Simulation summary

Formula, Method, Remark, "log10 of the forward rate coefficient in s⁻¹ per surface site at 200 °C, for unit coverages of the reactants", "log10 of the forward rate coefficient in s⁻¹ per surface site at 300 °C, for unit coverages of the reactants", "log10 of the forward rate coefficient in s⁻¹ per surface site at 400 °C, for unit coverages of the reactants", "log10 of the reverse rate coefficient in s⁻¹ per surface site at 300 °C, for unit coverages of the reacting species"
the reaction Ta(CH3)3Cl2* + SiI3* → Ta(CH3)3Cl* + SiClI3* on Si-terminated TaSi2(10-12), harmonic transition-state theory on optB88-vdW//rev-vdW-DF2, the same calculation in rev-vdW-DF2 missed its lab check on barriers, -6.7, -3.2, -0.7, 5.0